First-principles data

monoclinic hafnium dioxide [P2$_{1}$/c], sulfur-on-oxygen substitution (S$_\text{O}$), on the O site with 3 Hf neighbours at a mean 2.08 Å, net spin 0 μB at charge +4 and 1 μB at charge +3, in a metastable form at charge +3; HISS (remark: it has rearranged away from the named sites; the same atoms are lower as another defect; a lower electronic state was found; one charge is never the lowest (negative U); the host also self-traps holes; such values missed their lab check); vertical photoionization energy (hole release from charge +4): 4.69 eV